Calculated properties

Compound; Symmetry; Theory; Remark; Mixing enthalpy with respect to C2/m AuTlBr₄ and C2/m AuTlI₄ [meV atom⁻¹]
AuTlI2Br2; C2/c; DFT (r2SCAN); doubtful: it includes the strain energy of another functional's geometry; -1.889